r²SCAN run on Si substituting for Al at the Σ3 (112)[1-10] symmetric tilt grain boundary in CsCl-type NiAl, 2.49 solute atoms per nm² finished: shortest Si–Ni interatomic distance = 2.33 Å, shortest Si–Al interatomic distance = 2.60 Å, expansion normal to the boundary relative to the clean boundary = -0.03 Å